{"compound": "CaSi2", "space_group": "I41/amd", "expt.": "density = 2.58 g/cm³ (α-ThSi2 type, high-pressure high-temperature synthesised form, X-ray diffraction), a = 4.283, c = 13.53 Å (α-ThSi2 type)", "method": "PBEsol", "ρ [g/cc]": 2.666, "average nearest-neighbour interatomic distance [Å]": 2.547, "a-axis length [Å]": 4.219, "lattice constant c [Å]": 13.47, "shortest Ca nearest-neighbor distance [Å]": 3.065}